Calculated properties

Within PET-MAD-S 1.6+D3(BJ) (machine-learned potential), ZnSnO3 (zinc metastannate) in R3m (+2.4% (0001) biaxial strain, out-of-plane dimension fixed) is found to have an E_strain of 15.55 meV atom⁻¹ and an average in-plane stress (tensile positive) of 8.487 GPa. CrW3C2N2 in Fmm2 (+1.2% equibiaxial strain in (001)) was studied in SevenNet-0 (machine-learned potential), where its E_strain equals 4.859 meV atom⁻¹ and its average in-plane stress (tensile positive) equals 6.349 GPa.